Relaxed structures from a DFT study of Ge on In's site near the interface of amorphous HfO2 on amorphous In3GaZn2O8

They can include metastable forms and reference structures, such as a clean host or a free molecule. Learned potentials proposed many of the starting structures, and made any amorphous part.

A periodic cell (Ga10GeHf40In29O160Zn20, charge -1), relaxed in HSE06:
260
Lattice="11 0 0 0 11 0 0 0 26.6804" pbc="T T T"
O 5.269 3.359 0.02
In 1.719 9.253 0.236
O 4.322 5.842 0.355
O 5.055 0.036 0.511
Ga 0.825 4.063 0.728
O 3.494 8.334 0.732
O 10.459 5.364 0.958
O 0.51 7.702 1.038
Zn 4.873 1.845 1.143
O 7.086 5.401 1.413
Ge 9.532 2.191 1.456
Zn 6.945 7.483 1.463
O 7.446 9.693 1.473
O 8.917 7.419 1.625
In 9.569 9.524 1.766
Zn 7.208 0.6 1.853
In 1.773 0.956 1.895
O 0.633 10.185 1.863
O 0.447 2.621 1.963
Zn 5.768 4.156 2.018
O 1.92 5.048 1.966
In 4.827 9.569 1.989
In 3.641 6.585 2.129
O 6.399 2.327 2.445
In 8.878 5.293 2.424
Ga 0.719 6.441 2.386
O 9.253 0.594 2.485
O 3.426 2.145 2.463
O 5.377 7.671 2.773
O 3.018 10.427 2.912
O 9.152 3.267 3.103
Zn 3.035 3.865 3.277
O 4.636 5.045 3.341
O 2.08 7.363 3.286
O 5.705 10.778 3.519
O 10.505 6 3.69
In 1.462 9.252 3.689
Zn 4.109 0.833 3.858
O 10.206 9.192 3.892
Zn 7.509 2.4 4.006
In 0.021 3.488 4.165
O 7.92 5.69 4.316
O 0.599 1.378 4.372
In 9.879 0.212 4.544
In 5.781 6.564 4.631
In 9.207 7.461 4.66
O 1.901 4.057 4.8
O 7.243 8.141 4.87
O 7.942 0.704 4.994
In 6.577 9.987 5.263
O 3.419 1.347 5.529
O 3.823 6.925 5.664
O 1.799 9.3 5.742
O 7.072 3.12 5.764
O 9.839 3.805 5.795
Ga 8.098 4.682 5.913
In 1.486 1.125 6.283
In 2.612 5.309 6.275
O 4.691 9.739 6.298
O 6.284 5.531 6.362
Ga 3.323 8.486 6.496
O 10.604 0.033 6.552
O 9.879 7.906 6.565
Ga 4.221 0.422 6.914
Zn 5.495 3.615 6.902
In 7.591 1.416 7.01
Zn 0.278 9.173 6.98
O 7.36 10.355 7.204
O 5.525 1.585 7.423
O 3.824 4.27 7.535
O 1.026 5.528 7.539
O 8.724 5.315 7.574
In 10.576 4.001 7.76
O 2.706 0.289 7.925
O 0.825 2.248 7.961
Ga 9.124 7.053 7.965
O 9.056 2.304 8.117
Zn 6.379 6.048 8.184
O 2.816 8.117 8.24
In 10.292 0.578 8.591
O 6.315 4.077 8.847
O 7.517 7.573 8.768
O 0.465 9.759 8.874
Zn 1.475 6.745 9.009
In 7.001 9.667 9.092
O 10.389 7.02 9.31
Zn 5.391 1.313 9.427
Zn 2.122 1.922 9.377
In 2.615 9.783 9.526
In 4.301 4.466 9.573
O 4.968 10.383 9.597
O 7.26 1.228 9.733
O 9.022 10.034 9.742
In 8.008 3.358 9.765
O 10.036 4.228 9.839
O 5.266 6.419 9.846
O 3.968 2.455 9.909
O 2.659 5.656 10.274
Ga 10.49 8.799 10.267
O 10.412 1.186 10.546
O 1.315 8.027 10.712
O 2.309 0.434 10.754
Ga 9.794 5.906 10.804
In 7.005 7.057 10.99
O 1.637 2.953 11.207
O 8.005 5.267 11.182
In 3.784 7.174 11.153
O 6.619 9.07 11.159
In 8.504 0.568 11.252
O 9.153 7.662 11.347
In 10.599 3.015 11.612
O 3.549 9.133 11.576
Ga 5.14 10.122 11.555
O 8.497 2.694 11.775
Zn 0.753 0.374 11.86
In 3.555 1.913 11.937
O 4.04 4.059 12.122
In 2.026 4.774 12.119
O 10.804 9.675 12.096
O 5.415 0.876 12.233
O 10.872 5.231 12.187
O 5.412 6.738 12.558
In 1.331 8.314 12.787
Zn 8.045 4.208 12.914
O 8.055 10.682 13.025
In 9.131 8.792 13.104
O 10.831 1.508 13.171
O 2.602 6.584 13.177
Ga 4.976 5.086 13.282
O 2.622 0.997 13.57
O 5.212 9.848 13.675
O 6.391 4.08 13.803
O 10.71 7.487 13.872
O 1.237 3.926 13.964
Zn 5.885 8.043 13.984
O 7.742 7.729 14.105
Hf 6.369 0.408 14.215
Zn 3.385 10.361 14.335
O 9.203 4.585 14.42
Hf 10.979 5.576 14.389
Zn 9.807 0.725 14.716
Hf 1.206 2.025 14.697
O 2.246 8.759 14.655
O 4.323 5.289 15.017
O 5.218 1.915 15.099
Hf 3.144 6.988 15.35
O 8.088 0.442 15.383
O 0.512 10.944 15.388
Zn 8.298 6.699 15.575
O 10.459 2.431 15.666
O 4.905 7.968 15.669
Hf 5.831 3.883 15.781
O 1.494 5.912 15.825
O 2.482 2.372 16.235
O 5.882 10.756 16.183
O 10.015 5.937 16.26
O 3.14 10.711 16.285
O 7.495 2.794 16.376
Hf 9.267 3.851 16.443
O 6.962 5.435 16.386
Hf 1.392 9.719 16.666
Hf 4.362 1.2 16.857
O 7.651 7.923 17.056
Hf 5.824 8.922 17.201
Hf 7.8 0.905 17.314
O 4.681 3.379 17.348
O 2.514 7.822 17.26
O 10.818 8.28 17.367
O 0.163 4.106 17.595
O 9.483 10.672 17.648
Hf 0.67 6.409 17.665
Hf 2.042 3.308 17.919
O 9.267 2.073 18.211
O 8.643 4.641 18.216
O 5.97 1.262 18.328
Hf 9.058 8.793 18.329
Hf 7.093 6.011 18.352
O 5.327 7.377 18.426
O 4.512 9.882 18.522
O 7.238 10.008 18.507
O 1.317 10.653 18.453
O 3.39 1.874 18.68
O 2.211 5.181 18.704
O 0.924 2.108 19.099
Hf 10.515 0.55 19.201
O 5.987 4.802 19.325
Hf 10.069 3.663 19.427
Hf 3.636 8.122 19.392
Hf 5.267 2.983 19.469
O 10.7 5.867 19.497
O 8.37 7.175 19.485
O 1.52 7.693 19.721
O 10.039 9.477 19.969
Hf 5.916 10.672 20.029
Hf 2.534 0.65 20.082
O 6.853 2.454 20.528
Hf 1.548 5.762 20.644
O 4.554 1.02 20.721
O 9.857 1.915 20.661
O 8.74 4.474 20.735
O 3.642 6.555 20.676
O 2.74 9.681 20.719
O 5.095 9.01 20.9
O 0.67 0.158 20.963
O 0.526 3.973 20.978
Hf 9.32 6.318 21.14
O 4.313 3.675 21.167
Hf 0.723 9.054 21.173
O 7.363 10.621 21.351
O 2.336 1.904 21.688
O 0.129 6.951 21.868
Hf 0.347 2.105 22.045
Hf 7.52 3.473 22.035
O 8.053 7.582 22.07
Hf 4.397 5.468 22.263
O 6.416 5.183 22.401
O 2.268 5.612 22.545
Hf 3.912 9.106 22.585
Hf 8.249 9.497 22.629
Hf 4.177 2.128 22.668
O 10.258 9.379 22.742
O 1.979 8.525 22.79
O 4.149 0.007 23.087
O 8.869 5.349 23.073
O 8.953 2.563 23.246
O 6.215 2.325 23.264
O 4.82 7.349 23.272
O 0.622 0.683 23.647
O 0.493 3.252 23.707
O 4.069 4.028 23.681
Hf 7.275 6.569 23.784
Hf 1.362 6.855 23.838
O 7.306 8.617 24.217
O 8.645 10.872 24.208
Hf 9.794 4.147 24.518
O 3.273 1.808 24.575
Hf 7.569 1.63 24.679
Hf 10.558 10.258 24.663
O 6.109 0.104 24.824
O 3.727 9.167 24.83
O 10.921 5.927 24.896
O 5.768 5.798 25.022
O 2.828 6.277 25.052
Hf 4.137 0.077 25.247
Hf 1.186 1.911 25.229
O 0.625 8.51 25.204
O 8.046 3.484 25.393
O 8.397 6.274 25.5
Hf 4.51 7.398 25.612
Hf 3.877 4.367 25.658
Hf 7.317 9.855 26.008
O 10.96 0.534 26.097
O 10.783 3.221 26.058
O 9.327 9.133 26.2
Zn 6.972 4.805 26.26
O 2.267 3.442 26.376
Hf 10.037 7.113 26.384
O 2.429 0.295 26.546
O 7.788 0.81 26.545
O 6.06 8.302 26.552

A periodic cell (Ga10GeHf40In29O160Zn20, net moment 1 μB), relaxed in HSE06:
260
Lattice="11 0 0 0 11 0 0 0 26.6804" pbc="T T T"
In 1.728 9.129 0.233
O 4.141 5.707 0.337
O 4.785 0.096 0.58
Ge 9.768 1.408 0.591
O 3.533 8.273 0.728
Ga 0.536 3.815 0.82
O 10.364 5.252 0.862
O 0.583 7.484 0.97
Zn 4.873 1.915 1.195
O 0.446 1.994 1.283
O 6.972 5.302 1.403
Zn 6.918 7.363 1.385
O 7.438 9.749 1.371
O 8.881 7.349 1.535
In 9.573 9.383 1.777
O 0.711 9.986 1.889
In 4.868 9.541 1.952
Zn 7.256 0.536 2.137
In 3.76 6.548 2.132
O 9.339 0.545 2.154
In 1.728 0.829 2.368
Zn 5.87 4.133 2.437
O 1.376 4.483 2.4
In 8.82 5.27 2.379
Ga 0.695 6.272 2.354
O 3.421 2.091 2.549
O 6.434 2.314 2.484
O 5.444 7.634 2.762
O 9.303 3.326 2.946
O 3.088 10.283 3.05
O 2.113 7.099 3.23
O 4.523 5.008 3.449
Zn 3.009 3.722 3.53
O 5.829 10.73 3.477
O 10.446 6.051 3.686
In 1.522 9.009 3.724
Zn 4.253 0.771 3.869
Zn 7.819 2.511 3.93
O 10.183 9.181 3.867
In 0.01 3.754 4.133
O 0.674 1.514 4.164
O 7.856 5.692 4.274
In 10.041 0.23 4.495
In 5.788 6.61 4.713
In 9.198 7.474 4.72
O 8.089 0.725 4.837
O 7.24 8.143 4.937
O 1.899 3.832 5.13
In 6.652 10.018 5.299
O 3.526 1.411 5.472
O 7.111 3.135 5.67
O 3.876 6.934 5.707
O 1.832 9.084 5.747
O 9.832 3.867 5.787
Ga 8.084 4.725 5.911
In 1.584 1.567 6.197
O 4.731 9.794 6.294
In 2.665 5.337 6.378
O 6.294 5.509 6.398
O 10.824 0.219 6.469
O 9.885 8.058 6.576
Ga 3.401 8.499 6.562
Ga 4.249 0.482 6.907
In 7.675 1.486 6.906
Zn 5.531 3.619 6.93
Zn 0.345 9.298 6.962
O 7.481 10.438 7.17
O 5.602 1.614 7.396
O 8.752 5.443 7.527
O 1.035 5.66 7.545
O 3.856 4.258 7.603
In 10.581 4.131 7.761
O 2.72 0.44 7.884
O 0.87 2.421 7.977
Ga 9.143 7.182 7.97
O 9.091 2.358 8.089
Zn 6.458 6.076 8.213
O 2.933 8.177 8.323
In 10.401 0.679 8.544
O 7.526 7.669 8.76
O 6.37 4.099 8.852
O 0.528 9.836 8.859
Zn 1.492 6.838 9.041
In 7.063 9.784 9.089
O 10.397 7.094 9.318
Zn 5.449 1.384 9.408
Zn 2.178 2.031 9.375
In 2.677 9.915 9.487
In 4.365 4.513 9.631
O 4.995 10.455 9.568
O 7.308 1.218 9.744
O 9.092 10.09 9.726
In 8.047 3.365 9.766
O 10.039 4.3 9.832
O 5.318 6.456 9.845
O 4.031 2.503 9.936
O 2.696 5.721 10.279
Ga 10.53 8.869 10.266
O 10.466 1.26 10.514
O 2.341 0.522 10.744
O 1.318 8.07 10.731
Ga 9.797 5.973 10.809
In 7.031 7.139 10.998
In 3.812 7.277 11.072
O 1.673 3.029 11.211
O 8.012 5.331 11.187
O 6.646 9.155 11.152
In 8.586 0.601 11.254
O 9.163 7.725 11.358
Ga 5.163 10.194 11.536
In 10.634 3.08 11.601
O 3.568 9.213 11.559
Zn 0.788 0.424 11.847
O 8.533 2.738 11.767
In 3.579 1.969 11.954
O 4.064 4.12 12.118
In 2.052 4.851 12.124
O 10.823 9.737 12.103
O 5.435 0.928 12.248
O 10.887 5.289 12.185
O 5.397 6.812 12.544
In 1.333 8.357 12.799
Zn 8.048 4.255 12.893
O 8.095 10.744 13.036
In 9.142 8.841 13.116
O 10.829 1.545 13.152
O 2.576 6.628 13.231
Ga 4.996 5.158 13.273
O 2.615 1.032 13.568
O 5.208 9.895 13.684
O 6.398 4.13 13.797
O 10.707 7.538 13.89
O 1.231 3.965 13.961
Zn 5.876 8.093 13.983
O 7.735 7.784 14.11
Hf 6.373 0.44 14.211
Zn 3.378 10.396 14.34
O 9.2 4.638 14.41
Hf 10.981 5.62 14.381
Zn 9.786 0.75 14.687
Hf 1.184 2.064 14.678
O 2.232 8.8 14.685
O 4.326 5.323 15.01
O 5.207 1.941 15.089
Hf 3.137 7.01 15.349
O 8.083 0.446 15.4
O 0.491 10.976 15.395
Zn 8.283 6.726 15.562
O 10.43 2.456 15.65
O 4.893 8 15.671
Hf 5.818 3.904 15.761
O 1.488 5.934 15.843
O 2.463 2.388 16.225
O 5.87 10.786 16.196
O 10.007 5.97 16.263
O 3.122 10.734 16.305
O 7.48 2.808 16.374
Hf 9.245 3.883 16.415
O 6.959 5.449 16.381
Hf 1.369 9.755 16.662
Hf 4.343 1.228 16.844
O 7.629 7.937 17.065
Hf 5.809 8.944 17.204
Hf 7.773 0.915 17.316
O 4.67 3.395 17.341
O 2.508 7.84 17.294
O 10.803 8.299 17.375
O 0.126 4.103 17.587
Hf 0.643 6.428 17.652
O 9.463 10.681 17.663
Hf 1.995 3.304 17.907
O 9.233 2.065 18.248
O 8.625 4.645 18.202
O 5.923 1.27 18.326
Hf 7.075 6.014 18.347
Hf 9.036 8.806 18.324
O 5.307 7.386 18.427
O 4.498 9.883 18.542
O 7.216 10.028 18.53
O 1.28 10.671 18.482
O 3.348 1.889 18.684
O 2.178 5.161 18.711
O 0.879 2.13 19.128
Hf 10.472 0.552 19.232
O 5.97 4.809 19.344
Hf 5.222 2.997 19.439
Hf 10.04 3.65 19.417
Hf 3.603 8.13 19.36
O 10.679 5.844 19.496
O 8.359 7.175 19.483
O 1.479 7.688 19.723
O 10.008 9.477 19.984
Hf 5.879 10.705 20.033
Hf 2.475 0.675 20.098
O 6.801 2.408 20.495
Hf 1.519 5.743 20.62
O 3.606 6.558 20.647
O 4.481 1.018 20.742
O 9.814 1.921 20.701
O 8.673 4.466 20.687
O 2.706 9.694 20.721
O 5.075 9.041 20.935
O 0.622 0.164 21.011
O 4.264 3.658 21.145
O 0.442 3.975 21.057
Hf 9.301 6.288 21.11
Hf 0.711 9.044 21.144
O 7.315 10.624 21.387
O 2.262 1.907 21.75
O 0.106 6.937 21.865
Hf 7.487 3.44 21.977
Hf 0.27 2.128 22.116
O 8.018 7.519 22.078
Hf 4.368 5.469 22.212
O 6.38 5.125 22.412
O 2.249 5.566 22.508
Hf 3.895 9.113 22.6
Hf 8.176 9.437 22.606
Hf 4.113 2.144 22.66
O 10.194 9.318 22.725
O 1.95 8.529 22.802
O 8.845 5.265 23.019
O 4.15 0.041 23.155
O 6.174 2.251 23.205
O 8.914 2.518 23.224
O 4.77 7.311 23.238
O 4.036 4.029 23.646
O 0.561 0.623 23.744
Hf 7.248 6.482 23.787
Hf 1.321 6.803 23.776
O 0.382 3.171 23.888
O 7.238 8.555 24.213
O 8.599 10.777 24.226
Hf 9.645 4.171 24.537
Hf 7.54 1.642 24.585
Hf 10.541 10.094 24.575
O 3.182 1.889 24.659
O 3.833 9.147 24.813
O 10.933 5.811 24.862
O 2.799 6.266 24.992
O 6.16 0.17 25.073
O 5.752 5.812 25.054
O 7.814 3.529 25.242
O 0.581 8.387 25.18
Hf 4.076 0.093 25.273
Hf 1.146 1.779 25.344
O 8.452 6.158 25.417
Hf 3.65 4.267 25.597
Hf 4.472 7.335 25.58
Hf 7.346 9.757 25.96
O 2.21 0.06 26.179
O 10.696 0.363 26.156
O 10.229 2.878 26.178
O 9.322 9.028 26.15
O 1.904 3.566 26.277
Zn 6.631 4.569 26.319
Hf 10.054 7.02 26.318
O 5.09 3.224 26.504
O 6.066 8.263 26.536
O 8.122 1.062 26.583

A periodic cell (Ga10GeHf40In29O160Zn20, net moment 1 μB), relaxed in HSE06:
260
Lattice="11 0 0 0 11 0 0 0 26.6804" pbc="T T T"
O 4.345 5.784 0.301
In 1.715 9.263 0.301
O 4.839 0.062 0.538
Ge 9.577 1.552 0.675
O 3.484 8.304 0.701
Ga 0.788 4.05 0.777
O 10.489 5.394 0.905
Zn 4.927 1.887 1.133
O 0.358 7.835 1.139
O 7.032 5.299 1.402
Zn 6.877 7.372 1.412
O 7.406 9.738 1.411
O 8.825 7.357 1.564
In 9.608 9.37 1.77
O 1.954 5.139 1.903
O 0.734 10.243 1.938
In 4.817 9.558 1.977
O 0.654 2.763 2.089
In 3.665 6.55 2.077
Zn 7.228 0.467 2.273
O 9.301 0.464 2.275
In 1.724 1.032 2.366
Zn 5.885 4.122 2.353
In 8.877 5.259 2.366
Ga 0.73 6.481 2.388
O 3.504 2.17 2.508
O 6.385 2.272 2.504
O 5.375 7.655 2.742
O 9.132 3.317 3.026
O 3.102 10.431 3.023
Zn 2.968 3.891 3.247
O 2.12 7.373 3.253
O 4.606 5.058 3.409
O 5.778 10.727 3.537
O 10.498 6.008 3.652
In 1.526 9.232 3.735
Zn 4.252 0.884 3.878
O 10.212 9.143 3.873
Zn 7.689 2.497 3.975
In 10.958 3.507 4.064
O 0.667 1.284 4.31
O 7.899 5.682 4.285
In 9.921 0.163 4.479
In 5.755 6.583 4.656
In 9.199 7.417 4.667
O 1.847 4.042 4.783
O 7.998 0.696 4.88
O 7.24 8.125 4.865
In 6.606 9.958 5.32
O 3.446 1.33 5.527
O 7.069 3.115 5.724
O 3.818 6.922 5.679
O 9.828 3.757 5.759
O 1.816 9.283 5.778
Ga 8.095 4.682 5.889
In 1.512 1.12 6.287
In 2.603 5.28 6.252
O 4.72 9.725 6.329
O 6.291 5.522 6.36
O 10.622 0.052 6.509
Ga 3.342 8.476 6.536
O 9.871 7.919 6.552
Ga 4.241 0.416 6.93
In 7.627 1.439 6.94
Zn 5.501 3.607 6.898
Zn 0.269 9.179 6.978
O 7.439 10.384 7.189
O 5.563 1.574 7.404
O 3.822 4.257 7.519
O 8.75 5.323 7.53
O 1.025 5.529 7.521
In 10.578 3.997 7.726
O 2.72 0.285 7.926
O 0.836 2.247 7.944
Ga 9.127 7.059 7.957
O 9.063 2.303 8.094
Zn 6.381 6.051 8.18
O 2.838 8.11 8.273
In 10.291 0.582 8.574
O 7.518 7.587 8.747
O 6.323 4.074 8.83
O 0.465 9.768 8.859
Zn 1.476 6.738 9.001
In 7.023 9.692 9.087
O 10.394 7.026 9.298
Zn 5.418 1.333 9.42
Zn 2.124 1.931 9.377
In 2.608 9.785 9.534
In 4.303 4.468 9.56
O 5.003 10.398 9.576
O 7.281 1.23 9.739
O 9.033 10.042 9.736
In 8.013 3.353 9.755
O 10.034 4.232 9.815
O 5.272 6.415 9.836
O 3.979 2.456 9.9
O 2.661 5.659 10.266
Ga 10.492 8.803 10.262
O 10.422 1.195 10.529
O 1.315 8.041 10.709
O 2.314 0.442 10.751
Ga 9.793 5.907 10.789
In 7.005 7.065 10.98
In 3.786 7.181 11.134
O 1.644 2.959 11.198
O 8.004 5.272 11.168
O 6.637 9.08 11.16
In 8.522 0.576 11.259
O 9.155 7.664 11.336
O 3.565 9.142 11.549
Ga 5.154 10.13 11.539
In 10.606 3.024 11.595
O 8.508 2.703 11.769
Zn 0.755 0.378 11.852
In 3.56 1.916 11.933
O 4.042 4.062 12.118
In 2.032 4.78 12.114
O 10.798 9.683 12.09
O 5.419 0.88 12.231
O 10.874 5.234 12.173
O 5.41 6.745 12.549
In 1.321 8.317 12.784
Zn 8.04 4.214 12.901
O 8.065 10.697 13.034
In 9.123 8.794 13.093
O 10.823 1.508 13.161
O 2.597 6.592 13.174
Ga 4.977 5.093 13.274
O 2.616 1 13.567
O 5.204 9.853 13.673
O 6.391 4.088 13.804
O 10.701 7.49 13.865
O 1.23 3.928 13.955
Zn 5.876 8.048 13.978
O 7.734 7.747 14.111
Hf 6.364 0.409 14.212
Zn 3.376 10.363 14.331
O 9.195 4.597 14.412
Hf 10.974 5.579 14.372
Zn 9.791 0.724 14.701
Hf 1.191 2.027 14.683
O 2.234 8.765 14.655
O 4.322 5.297 15.01
O 5.215 1.919 15.098
Hf 3.139 6.995 15.342
O 8.08 0.443 15.396
O 0.496 10.947 15.396
Zn 8.295 6.712 15.574
O 10.442 2.434 15.658
O 4.899 7.973 15.672
Hf 5.822 3.89 15.774
O 1.491 5.912 15.816
O 2.469 2.365 16.225
O 5.868 10.756 16.182
O 10.014 5.947 16.252
O 3.124 10.708 16.292
O 7.486 2.803 16.387
Hf 9.258 3.86 16.425
O 6.959 5.441 16.385
Hf 1.376 9.732 16.674
Hf 4.347 1.2 16.843
O 7.651 7.931 17.07
Hf 5.823 8.927 17.199
Hf 7.792 0.914 17.318
O 4.657 3.388 17.343
O 2.495 7.823 17.264
O 10.806 8.285 17.385
O 0.154 4.106 17.583
Hf 0.658 6.411 17.639
O 9.478 10.678 17.674
Hf 2.032 3.307 17.903
O 9.258 2.074 18.233
O 8.65 4.65 18.207
O 5.945 1.263 18.315
Hf 7.093 6.011 18.349
Hf 9.05 8.801 18.345
O 5.321 7.382 18.428
O 4.51 9.887 18.525
O 7.23 10.021 18.525
O 1.293 10.664 18.48
O 3.366 1.874 18.675
O 2.197 5.174 18.703
O 0.905 2.132 19.12
Hf 10.495 0.56 19.228
O 5.992 4.796 19.327
Hf 5.241 2.986 19.437
Hf 10.074 3.668 19.414
Hf 3.636 8.14 19.385
O 10.708 5.868 19.496
O 8.37 7.174 19.491
O 1.522 7.713 19.747
O 10.018 9.477 20.013
Hf 5.903 10.697 20.028
Hf 2.5 0.674 20.095
O 6.833 2.419 20.489
Hf 1.552 5.769 20.628
O 3.642 6.554 20.647
O 4.517 1.032 20.72
O 9.835 1.938 20.687
O 8.727 4.487 20.703
O 2.729 9.71 20.736
O 5.088 9.026 20.901
O 0.64 0.177 21.009
O 0.488 3.987 21.032
O 4.293 3.675 21.137
Hf 9.333 6.317 21.123
Hf 0.731 9.061 21.18
O 7.329 10.627 21.39
O 2.295 1.913 21.73
O 0.132 6.967 21.873
Hf 7.517 3.465 21.961
Hf 0.304 2.142 22.085
O 8.07 7.572 22.078
Hf 4.412 5.481 22.218
O 6.433 5.171 22.37
O 2.278 5.618 22.525
Hf 4.149 2.153 22.646
Hf 3.924 9.124 22.593
Hf 8.237 9.484 22.629
O 1.982 8.549 22.818
O 10.255 9.362 22.808
O 4.201 0.039 23.109
O 8.89 5.321 23.057
O 6.21 2.32 23.215
O 8.94 2.567 23.224
O 4.821 7.338 23.238
O 4.072 4.047 23.635
O 0.544 0.678 23.749
O 0.451 3.238 23.814
Hf 7.288 6.54 23.776
Hf 1.361 6.846 23.813
O 7.292 8.608 24.22
O 8.634 10.855 24.224
Hf 9.745 4.179 24.536
Hf 7.555 1.667 24.586
O 3.236 1.868 24.573
Hf 10.544 10.189 24.668
O 3.833 9.169 24.79
O 10.956 5.873 24.901
O 6.157 0.189 24.999
O 5.788 5.791 24.986
O 2.828 6.287 25.024
Hf 4.097 0.102 25.237
O 0.596 8.457 25.24
Hf 1.193 1.869 25.288
O 8.007 3.483 25.379
O 8.441 6.232 25.456
Hf 3.819 4.328 25.604
Hf 4.519 7.371 25.562
Hf 7.325 9.824 26.009
O 2.223 0.153 26.185
O 10.596 3.051 26.2
O 9.316 9.121 26.188
O 10.722 0.561 26.269
O 2.135 3.498 26.296
Zn 6.768 4.644 26.287
Hf 10.04 7.076 26.347
O 5.232 3.228 26.48
O 6.075 8.281 26.523
O 8.04 0.964 26.557
